r2SCAN predicts that an additional Cl atom in a-Ir45Ta55 (ensemble average over cells) (remark: not checked against measurements; the glass itself settled at a site, which makes this unsure; a most stable site has a host atom moved to another place, and a lower one may have been missed; an unconverged hop may be higher; a site's energy may be too low, if the glass itself settled; a learned potential made the glass) has a zero-point correction to the activation energy of diffusion of 0.00 eV. r²SCAN with a full core hole predicts that the O atom (of those within 4 Å) whose 1s level changes most at an O vacancy (charge +2) in a-InGaO (In:Ga = 2:1) (remark: such values missed their lab check; a learned potential made the glass; some sites aren't minima in HSE06; some sites include a lasting rearrangement of the glass) has a scatter (1σ) of the shift of the centroid of the O K-edge absorption (over 35 sites) of 0.32 eV, a shift of the centroid of the O K-edge absorption (relative to the same atom without the defect, mean over the 11 sites where it's bonded to 2 In and 1 Ga) of -0.10 eV, a shift of the centroid of the O K-edge absorption (relative to the same atom without the defect, mean over the 7 sites where it's bonded to 2 In and 2 Ga) of -0.12 eV, a shift of the centroid of the O K-edge absorption (relative to the same atom without the defect, mean over the 5 sites where it's bonded to 3 In) of -0.02 eV, a shift of the centroid of the O K-edge absorption (relative to the same atom without the defect, mean over the 6 sites where it's bonded to 3 In and 1 Ga) of -0.33 eV and a shift of the centroid of the O K-edge absorption (relative to the same atom without the defect, mean over the 4 sites where it's bonded to 1 In and 2 Ga) of 0.14 eV. rev-vdW-DF2 gives the band of the Hf-O stretch of OH bonded to three Hf (one mode per cell) at the reacting site after the step O-H* + HfCl4 → O-HfCl3* + HCl on hydroxylated monoclinic HfO2(001), with 7.6 bridging OH per nm² (1.1 nm² cell) (remark: not checked against measurements; the product may have lower forms; less sure, as it couples to atoms that were held) an infrared intensity (per cell, field normal to the surface) of 5.4 km/mol. rev-vdW-DF2 gives CH3 adsorbed on Co/Si-terminated CoSi(100) precovered with 0.6 iPr-dad per nm² (1.56 nm² cell, iPr-dad: 1,4-diisopropyl-1,4-diazabutadiene) (remark: this method missed its lab check on clean surfaces) an adsorption energy (negative if bound) of -2.31 eV.